We ran DFT (r2SCAN) on an O atom (bonded to 3 In and 1 Ga; 2.94 Å from the defect) at an O vacancy holding one H (charge +1; as H on metal; the missing O was bonded to 2 In and 1 Zn; nearest metals Zn at 1.8 Å, In at 2.1 Å, In at 2.1 Å, Ga at 3.3 Å and Zn at 3.5 Å) in InGaZnO<sub>4</sub> (amorphous, quench rate = 3 K/ps) (remark: not checked against measurements; a learned potential made the glass; without the cell's charged background, about 0.2 eV higher per unit of positive charge; with the core hole its sign may differ) and found that its O 1s binding energy shift without final-state effects, relative to the O average in the defect-free film is 0.53 eV and its initial-state chemical shift of the O 1s XPS binding energy from the same atom's defect-free value is 0.22 eV.